La2GeO4(CO3) (P-1) was studied in r2SCAN, where its elastic constant (C44) equals 37.9 GPa, its elastic constant (C55) equals 42.2 GPa, its elastic constant (C66) equals 35.0 GPa, its elastic constant (C14) equals 3.2 GPa, its elastic constant (C15) equals -3.9 GPa and its elastic constant (C16) equals -0.9 GPa.
Within r²SCAN+rVV10, Br6GdSc (C2, no. 5) is found to have an energy above hull of 19 meV/atom, a cohesive energy of 4.19 eV/atom and a density of 4.33 g/cm³.
Within r2SCAN, CErF2Ho (P3m1, no. 156) is found to have an electron density of states mass of 1.3 m_e, an effective density of conduction states at 300 K of 3.9e+19 per cm³, a distance to the next conduction band of 3.09 eV, a hole mass of 2.3 m_e, a hole density of states mass of 7.9 m_e and an effective density of valence states at 300 K of 5.6e+20 per cm³.
RuSiZn2 (P63/mmc, no. 194) was studied in r2SCAN, where its bulk modulus equals 148 GPa.
P2Sr4Te (Fd-3m, no. 227) was studied in r²SCAN+rVV10, where its energy above hull equals 77 meV/atom, its cohesive energy equals 3.90 eV/atom, its density equals 3.26 g/cm³ and its formation energy with spin-orbit coupling equals -1.411 eV/atom.
Within r²SCAN+rVV10, Cs3HoPm2S6 (C2/m, no. 12) (remark: 4f levels left out) is found to have an energy above hull of 5 meV/atom and a density of 4.88 g/cm³.
Within r2SCAN, MgPt2Si2 (C2/m, no. 12) is found to have an electrons per atom (filled shells, Pt 5d) of 9.1, a band centre from the Fermi level (filled shells, Pt 5d) of -4.45 eV, an electrons per atom (filled shells, Si 3p) of 3.0 and a band centre from the Fermi level (filled shells, Si 3p) of -4.56 eV.
C13H16O (Cc, no. 9) was studied in r²SCAN+rVV10, where its elastic constant (C46) equals -0.6 GPa.
Within r²SCAN+U+rVV10, CuF12V2 (P-1, no. 2) is found to have an other spins edge below the valence band top of 0.61 eV and an other spins edge above the conduction band bottom of 0.03 eV.
Within r2SCAN, O6RuSr3 (P1, no. 1) is found to have a bulk modulus of 102 GPa.
BaAg2In2 (C2/c) was studied in r2SCAN, where its states at the Fermi level per eV per atom of its element (Ba 5d) equals 0.62, its states at the Fermi level per eV per atom of its element (Ag 4d) equals 0.059, its states at the Fermi level per eV per atom of its element (In 5s) equals 0.088 and its states at the Fermi level per eV per atom of its element (In 5p) equals 0.76.
GaS5Sc7 (Cmcm, no. 63) was studied in HSE06, where its calculated band gap equals 0.00 eV.
Cl6Cs2PuRb (P21/c, no. 14) was studied in r²SCAN+U, where its energy of formation equals -2.38 eV per atom.
Within r2SCAN, Al4Au2Ba3 (C2/m, no. 12) is found to have a width of hyperbolic range of 0.00 eV and a mean interband ε2 from 800 to 2500 nm of 32.
Ti3W (Cmcm, no. 63) was studied in r2SCAN, where its colour CIELAB (L*) equals 75, its colour CIELAB (a*) equals 4, its colour CIELAB (b*) equals 2 and its colour CIELAB (C*) equals 4.
Ge2IrPt (Pmn21, no. 31) was studied in r2SCAN, where its mean Bader charge (Ir) equals -0.61 e, its mean Bader charge (Pt) equals -0.66 e and its mean Bader charge (Ge) equals 0.63 e.
Within r2SCAN, CrLi8S6 (P63cm, no. 185) is found to have a site moments (Cr) of 1.82 μB.
CoCuNSr2 (P4/mmm, no. 123) was studied in r2SCAN, where its absorption of a small sphere in water (400 to 700 nm) equals 22 μm²/μm³ and its absorption of a small sphere in water (700 to 1350 nm) equals 10 μm²/μm³.
Cs2Mg2InCl7 (I4/mmm) was studied in r²SCAN+rVV10, where its electron mass (in the ab plane) equals 0.68 m_e and its electron mass (along c) equals 1.4 m_e.
AlF6LiV (P-31c, no. 163) was studied in HSE06, where its calculated least direct gap equals 4.79 eV.
Within r2SCAN, AgAu3Sn2 (Cmcm, no. 63) is found to have a colour CIELAB (L*) of 87, a colour CIELAB (a*) of -1, a colour CIELAB (b*) of 0.00 and a colour CIELAB (C*) of 1.
As3Sc7 (P63mc, no. 186) was studied in r2SCAN, where its resistivity times mean free path along worst axis equals 119 ×10⁻¹⁶ Ω m² and its spin polarisation of current equals -6 %.
MgSnTb (I4/mmm, no. 139) was studied in r2SCAN, where its energy of formation equals -0.68 eV per atom.
Na2CaVO(PO4)2 (Pnma) was studied in r²SCAN with spin–orbit coupling, where its spin magnetisation equals 0.07 T.